Computed values

With LDA, we obtain for Mn2NiGaN [P4/mmm] (remark: doubtful: it includes the strain energy of another functional's geometry) an enthalpy of formation of -0.4 eV atom⁻¹. With TM, we obtain for CdAuP [P63/mmc] an enthalpy of formation of 0.2 eV atom⁻¹. Calculations on Mg$_{2}$BeCd$_{3}$Se$_{6}$ [P3m1, No. 156] with rVV10 (remark: doubtful: it includes the strain energy of another functional's geometry) yield an enthalpy of formation of -0.8 eV atom⁻¹. With BEEF-vdW, we obtain for K2NiF4-type Sr$_{2}$SnO$_{4}$ [I4/mmm, No. 139] an enthalpy of formation of -2.5 eV atom⁻¹. Calculations on SrGaBi$_{2}$ [P4/mmm, No. 123] with PBEsol yield an enthalpy of formation of -0.4 eV atom⁻¹. Calculations on Mo$_{3}$Co$_{3}$Ag$_{2}$ [Pmm2, No. 25] with AM05 (remark: doubtful: it includes the strain energy of another functional's geometry) yield an enthalpy of formation of 0.5 eV atom⁻¹. With PBEsol, we obtain for YCuO$_{3}$ [R$\bar{3}$c, No. 167] an enthalpy of formation of -2.1 eV atom⁻¹. Calculations on D019 Ti3In [P63/mmc] with MS1 yield an enthalpy of formation of -0.2 eV atom⁻¹. With LDA, we obtain for ScIn$_{2}$S$_{4}$ [Imma, No. 74] (remark: doubtful: it includes the strain energy of another functional's geometry) an enthalpy of formation of -1.2 eV atom⁻¹. Calculations on SnAl$_{2}$GeP$_{4}$ [Amm2, No. 38] (Amm2 configuration, 0% heteroatomic pairs) with r²SCAN yield an enthalpy of formation of -0.2 eV atom⁻¹. Calculations on MnFe$_{3}$Ni$_{3}$ [R3m, No. 160] with SevenNet-0 (machine-learned potential) yield an enthalpy of formation of 0.0 eV atom⁻¹. With r²SCAN, we obtain for Li$_{2}$CdSiS$_{2}$Se$_{2}$ [Pc, No. 7] an enthalpy of formation of -1.1 eV atom⁻¹. With PBEsol, we obtain for Be2Zn3Te5 [R3m] an enthalpy of formation of -0.4 eV atom⁻¹. With HSE06, we obtain for URh2Ga2 [Fmmm] an enthalpy of formation of -0.9 eV atom⁻¹. Calculations on CdV$_{2}$S$_{6}$ [C2/m, No. 12] with optB88-vdW (remark: doubtful: it includes the strain energy of another functional's geometry) yield an enthalpy of formation of -0.9 eV atom⁻¹. Calculations on HfFePb [Pnma, No. 62] with PET-OMat-S (machine-learned potential) yield an enthalpy of formation of 0.2 eV atom⁻¹. Calculations on MnRu$_{5}$Al$_{4}$ [P4/mmm, No. 123] with PBEsol yield an enthalpy of formation of -0.5 eV atom⁻¹. Calculations on PdNi$_{2}$Au$_{2}$In [P3m1, No. 156] with PBEsol yield an enthalpy of formation of -0.1 eV atom⁻¹. With LDA, we obtain for AuSb3O6 [P2/m] (remark: doubtful: it includes the strain energy of another functional's geometry) an enthalpy of formation of -1.1 eV atom⁻¹. With PBEsol, we obtain for Ba$_{3}$NdZn$_{4}$ [P4/mmm, No. 123] an enthalpy of formation of -0.2 eV atom⁻¹. Calculations on Co$_{3}$Pb [Cmcm, No. 63] with r²SCAN (remark: doubtful: it relaxed to a cell whose proportions differ from the given one's by over 8%) yield an enthalpy of formation of 0.4 eV atom⁻¹. Calculations on LiGeBiSe3 [P3m1] with HSE06 yield an enthalpy of formation of -0.6 eV atom⁻¹. With optPBE-vdW, we obtain for TaVCo [P4/nbm, No. 125] (remark: doubtful: it includes the strain energy of another functional's geometry) an enthalpy of formation of -0.1 eV atom⁻¹. Calculations on AuZn$_{5}$ [P$\bar{6}$2m, No. 189] with PET-OMat-S (machine-learned potential) yield an enthalpy of formation of -0.1 eV atom⁻¹. With OFR2, we obtain for Cs3RbO8 [C2] (remark: doubtful: it includes the strain energy of another functional's geometry) an enthalpy of formation of -0.9 eV atom⁻¹. With MACE-MPA-0 (machine-learned potential), we obtain for Cd$_{3}$PbTe$_{4}$ [Pm$\bar{3}$m, No. 221] an enthalpy of formation of -0.3 eV atom⁻¹. Calculations on WAl12 [Im-3] with HSE06 (remark: doubtful: it includes the strain energy of another functional's geometry) yield an enthalpy of formation of -0.1 eV atom⁻¹. With vdW-DF2, we obtain for Pd$_{2}$Cu$_{5}$ [C2/c, No. 15] (remark: doubtful: it includes the strain energy of another functional's geometry) an enthalpy of formation of 0.0 eV atom⁻¹. With r²SCAN, we obtain for BaMgCu [P4/nmm, No. 129] an enthalpy of formation of 0.0 eV atom⁻¹. With MACE-MPA-0 (machine-learned potential), we obtain for LaOH [R$\bar{3}$m, No. 166] an enthalpy of formation of -2.4 eV atom⁻¹. Calculations on Sn$_{3}$Pb$_{4}$SeTe$_{6}$ [C2/m, No. 12] with TPSS (remark: doubtful: it includes the strain energy of another functional's geometry) yield an enthalpy of formation of -0.4 eV atom⁻¹. Calculations on ZrW$_{2}$Se$_{4}$Te$_{2}$ [P3m1, No. 156] with PET-OMat-S (machine-learned potential) (remark: doubtful: it includes the strain energy of another functional's geometry) yield an enthalpy of formation of -0.5 eV atom⁻¹.